Simulation summary

Calculations on FeO7ScSi2 [C2, #5] with r²SCAN+U yield a calculated band gap of 2.93 eV.

Calculations on SbSnTi6 [Pm-3, #200] with PBE yield an energy of formation of -0.34 eV/atom.

With a learned potential, on a structure that the potential relaxed and DFT didn't, we obtain for CaMgN3V [Cc, #9] a volume by a learned potential, on a structure that it relaxed and DFT didn't of 13.47 Å³ per atom, a formation energy by a learned potential, on a structure that it relaxed and DFT didn't of -1.062 eV per atom and an energy above rivals by a learned potential, on a structure that it relaxed and DFT didn't of 30 meV per atom.

Calculations on CrKSe2 [R-3m, #166] (double counting: following, kelvin: 600) with PBEsol+DMFT at 600 K, paramagnetic yield a gap of the paramagnet by DMFT of 1.3 eV, a paramagnet's largest lasting local moment along one axis by DMFT of 3.2 μB and a largest instantaneous local moment along one axis by DMFT of 3.44 μB.

With r²SCANh, we obtain for BeRuS2 [P3m1, #156] a net moment of 0.00 μB/atom.

With r²SCAN fit to orders, mean field, we obtain for LiMnAs [P4/nmm] (transition: Néel) a mean-field Néel temperature by the fit to orders of 1625 K.

Calculations on Al2O6Ra3 [P-1, #2] with r²SCAN yield an energy of formation of -3.01 eV/atom.

Calculations on Sr2AuSb [Fm-3m] with r²SCAN yield an energy of formation of -1.07 eV/atom.